First-principles data

Calculations on an O atom (bonded to 1 In, 1 Ga and 1 Zn at 1.81 to 2.10 Å) in a-InGaZnO₄ at a low density of 5.24 g/cm³ (undefected host, quenched structure no. 1) with r2SCAN with semicore states (remark: such values missed their lab check; a learned potential made the glass) yield a nuclear quadrupole coupling constant C_Q of ¹⁷O of 5.22 MHz.